Calculated properties

hydroxylated wurtzite ZnO(0001) (5.6 bridging OH/nm²), surface O atom (bonded to Zn, and to Zn of the adsorbate; accepting an H bond from O; 0.7 Å above the adsorbate-free surface's top heavy atom) beside the adsorbed product of the step O-ZnEt* + H2O2 → O-Zn(OEt)* + H2O (earlier: ZnEt2 binds at O-H and loses Et as C2H6), coverage 0.92 per nm²; PBEsol ΔSCF on r²SCAN+rVV10 geometries (remark: its lab check passed, but had no case like this; the slab has an unscreened polarization field; the slab's own field lowers the top's lines by roughly 0.2 eV against the substrate's; the product may have lower forms); BE(O 1s) relative to E_vac of the surface prior to adsorption (single-line experimental calibration) 531.90 eV; oxygen 1s core-electron binding energy shift (ΔCEBE) from the same level in the substrate -1.62 eV
amorphous InGaZnO4 with 6.9 OH groups/nm², surface O atom (bonded to Ga, and to Si of the adsorbate; 0.4 Å above the adsorbate-free surface's top heavy atom) beside the adsorbed product of the step O-SiCl3* + H2O → O-SiCl2(OH)* + HCl (earlier: SiCl4 binds at O-H and loses Cl as HCl), coverage 0.86 per nm²; r²SCAN ΔSCF on r²SCAN+rVV10 geometries (remark: its lab check passed, but had no case like this; one small patch, and a learned potential made the glass; the surface is metastable, as it has a lower form; the product may have lower forms); BE(O 1s) relative to E_vac of the surface prior to adsorption (single-line experimental calibration) 536.28 eV; oxygen 1s core-electron binding energy shift (ΔCEBE) from the same level in the substrate 1.74 eV; O 1s initial-state shift vs. the substrate line 0.48 eV; O 1s XPS shift due to final-state effects, measured from the substrate's own peak 1.26 eV
adsorbate-free Cu (111) facet, O atom (bonded to C and Si; one of 2 alike) of intact adsorbed SiPh(OMe)3, coverage 0.67 per nm²; RPBE ΔSCF on r²SCAN+rVV10 geometries (remark: its lab check passed, but had no case like this; the hole is probably overscreened in this small cell; a charge-transfer final state, so the main line may lie higher); BE(O 1s) relative to the Fermi edge with single-line experimental calibration 533.10 eV
OH-terminated α-cristobalite SiO2(101) bearing 4.9 single Si–OH groups per square nanometer, O atom (in a molecule with no bond to the surface; bonded to C and Si; accepting an H bond from O; one of 3 alike) of intact adsorbed SiMe(OMe)3, coverage 0.61 per nm²; HSE06 ΔSCF on r²SCAN+rVV10 geometries (remark: its lab check passed, but had no case like this); BE(O 1s) relative to E_vac of the surface prior to adsorption (single-line experimental calibration) 538.62 eV; oxygen 1s core-electron binding energy shift (ΔCEBE) from the same level in the substrate 0.67 eV
amorphous Al2O3 with 7.2 OH per nm², surface O atom (bonded to H and 2 Al; donating an H bond to O; 2.5 Å below the adsorbate-free surface's top heavy atom) beside the adsorbed product of the step O-H* + Si2Cl6 → O-Si(SiCl3)Cl2* + HCl (SiCl3 = trichlorosilyl), coverage 0.90 per nm²; PBEsol ΔSCF on r²SCAN+rVV10 geometries (remark: its lab check passed, but had no case like this; one small patch, and a learned potential made the glass; the surface is metastable, as it has a lower form; the product may have lower forms); BE(O 1s) relative to E_vac of the surface prior to adsorption (single-line experimental calibration) 537.55 eV; oxygen 1s core-electron binding energy shift (ΔCEBE) from the same level in the substrate 1.51 eV
Ru(0001)-(2×2) with 0.25 ML of O in hcp sites, O atom (in CH3O; bonded to C, and to 3 Ru of the surface) of the adsorbed product of the step MeOH → OMe* + H* (MeOH dissociates at a bond to H), coverage 0.99 per nm²; r²SCAN ΔSCF on r²SCAN+rVV10 geometries (remark: the product may have lower forms); BE(O 1s) relative to the Fermi edge with single-line experimental calibration 531.36 eV
adsorbate-free Mo (110) facet, O atom (in C11H10Co2O5; bonded to C, and to 2 Mo of the surface) of the adsorbed product of the step CCTBA → CO* + C11H10Co2O5* (CCTBA dissociates at its Co-C bond), coverage 0.89 per nm²; RPBE ΔSCF on r²SCAN+rVV10 geometries (remark: its lab check passed, but had no case like this; the product may have lower forms); BE(O 1s) relative to the Fermi edge with single-line experimental calibration 531.32 eV
non-passivated (11-20) surface of 4H-SiC, O atom (bonded to H and C) of intact adsorbed acetic acid, coverage 0.93 per nm²; PBEsol ΔSCF on r²SCAN+rVV10 geometries (remark: at best metastable, as a reacted form is lower); BE(O 1s) relative to E_vac of the surface prior to adsorption (single-line experimental calibration) 537.92 eV